Simulation summary

NiSi thermal ALD (Ni(acac)2 → Si$_2$Cl$_6$ → H$_2$) on Ni/Si-terminated NiSi(111), doses: 10 Pa for 2 s then 100 Pa for 10 s then 100 Pa for 10 s, with 5 s purges, acac: acetylacetonate / a mean-field microkinetic model on rev-vdW-DF2 (worse than guessing on published processes) (remark: this model missed its lab check; growth from the precursor alone may be false; the model has no sink for the precursor's carbon, so any that stays limits growth; saturation is unsure, as dense layers rebuild the surface; no growth of NiSi, with solid C favoured; that may be false, as this functional puts deposition too far uphill) / net growth per cycle (GPC) of Ni at 300 °C 0.0063 atoms/nm² / net growth per cycle (GPC) of Si at 300 °C 0.010 atoms/nm² / net growth per cycle (GPC) of Ni at 400 °C 0.12 atoms/nm² / net growth per cycle (GPC) of Si at 400 °C 0.066 atoms/nm²
step Al(CH$_3$)$_3$* + ZrBr$_4$* → Al(CH$_3$)$_3$Br* + ZrBr$_3$* on ZrAl$_3$(110) (D0_23 structure, Al-terminated) / rev-vdW-DF2 (remark: this method missed its lab check; close to its periodic image, so may depend on the cell's size) / activation energy relative to the separately adsorbed reactants 1.60 eV
amorphous mixed oxide of indium, gallium and zinc in the atomic proportions 2:3:1, O atom (neighbours Ga at 1.92 Å (which has 4 O), Ga at 1.99 Å (5 O), In at 2.29 Å (5 O), In at 2.49 Å (5 O); 2.53 Å from the defect) at an O vacancy (charge +2; the missing O was bonded to 2 In and 2 Ga; nearest metals Ga at 2.1 Å, In at 2.3 Å, Ga at 2.4 Å, In at 2.7 Å and Ga at 3.3 Å), convolved with a 1 eV broadening function, energies calibrated on the observed peak of ZnO / r²SCAN with half a core hole (remark: such values missed their lab check; a learned potential made the glass) / O K-edge absorption threshold (taken at a cross-section of 0.25 Mb) 532.16 eV / center of gravity of the O K-edge absorption from 528 to 548 eV 538.52 eV / position of the 1st of 2 absorption peaks at the O K edge 534.5 eV / O K-edge absorption peak energy (2nd of 2 peaks) 539.8 eV
Ge(111) terminated with one H per outermost Ge atom, etch step (*Ge)2GeI2 + I(g) → (*Ge)GeI3 + *Ge• (I• breaking the Ge-Ge back bond; once the site has reacted with 1 HI), A = 1.25 nm² per surface cell / HSE06-D3(BJ)//r²SCAN+rVV10 (remark: not checked against measurements; its electronic state is in doubt; without the halogen atom's spin-orbit coupling) / product energy with respect to the separated reactants -0.58 eV
an adatom of H on free-standing monolayer WSi2N4 / rev-vdW-DF2 / equilibrium charge state at midgap -1 e
gaseous BMe2(thf), name: dimethyl(tetrahydrofuran)boron / ωB97M-V//ωB97X-D3(BJ) (remark: not checked against measurements; the ion is at best metastable) / EA_ad (anion is a loosely bound fragment complex) -0.07 eV
W(s) growth from the gas-phase reactants W(CO)$_6$ + 3 O$_2$ with 6 CO$_2$ as the gaseous by-product / RPBE//rev-vdW-DF2 (remark: this method missed its lab check, putting depositions too far uphill) / reaction energy (electronic) -13.95 eV / ΔG$_{rxn}$ (200 °C, each gas at 1 bar) -14.63 eV / ΔG$_{rxn}$ (300 °C, each gas at 1 bar) -14.80 eV / ΔG$_{rxn}$ (400 °C, each gas at 1 bar) -14.97 eV
third transition state in the aqueous cleavage of the Si-N bond of Si(NHSiH3)2(NH2)-NH2 (a cluster model of silicon nitride) by two HF, 3 further explicit waters, etchant at 1 mol/L, its parts already together, associative path; at this point: Si-N breaks / B3LYP-D4/C-PCM / r(Si–N_leaving) 3.000 Å / magnitude of the imaginary wavenumber 61 cm⁻¹
amorphous Ga-Zn oxide (Ga:Zn = 1:1), Ga atom (bonded to 4 O; 2.98 Å from the defect) at interstitial H (charge -1; as H on metal; nearest metals Zn at 1.6 Å, Ga at 1.8 Å, Zn at 2.4 Å, Ga at 3.0 Å and Zn at 3.1 Å) / r2SCAN meta-GGA (remark: not checked against measurements; a learned potential made the glass; usually not the lowest form at this charge; without the cell's charged background, about 0.2 eV higher per unit of positive charge; with the core hole its sign may differ) / initial-state ΔBE(Ga 1s) vs. the Ga mean in the defect-free film -0.60 eV / defect-induced initial-state shift in the Ga 1s binding energy of the same atom -0.19 eV
anatase TiO$_2$ (I41/amd) doped with H on 3.12% of the O sites (1.8×10²¹ cm⁻³), periodic neutral impurities, r2SCAN lattice of the undoped host, spin-orbit coupling neglected / HSE06 on r²SCAN geometries (remark: not checked against measurements) / electron–dopant scattering potential (rms matrix element × cell volume) for states 0.66 Å⁻¹ apart and 0.12 eV from the band edge 10 eV Å³
amorphous indium zinc oxide with an atomic In:Zn ratio of 1:2, Zn atom (bonded to 4 O; 3.18 Å from the defect) at interstitial H (charge -1; as a hydroxyl; nearest metals Zn at 2.5 Å, Zn at 2.6 Å, Zn at 2.7 Å, Zn at 2.8 Å and Zn at 2.9 Å) / r2SCAN meta-GGA (remark: such values missed their lab check; a learned potential made the glass; it may ionize in a larger cell; metals trap two of the electrons, and in HSE06 such forms are almost never as stable as charge +1; includes a lasting rearrangement of the glass) / QCC C_Q for Zn-67 -3.8 MHz / quadrupolar asymmetry 0.64
amorphous Ga-Zn oxide (Ga:Zn = 2:1), Ga atom (bonded to 4 O; 3.32 Å from the defect) at an O vacancy with two H 3.4 and 5.8 Å away (charge +2; as one H on metal and a hydroxyl; the missing O was bonded to 2 Ga and 1 Zn; the metals nearest to the vacant site are Ga at 1.7 Å, Ga at 2.0 Å, Zn at 2.2 Å, Ga at 3.3 Å and Zn at 3.4 Å) / LAK on r²SCAN geometries (remark: such values missed their lab check; a learned potential made the glass; includes a lasting rearrangement of the glass) / ⁷¹Ga C_Q 17.4 MHz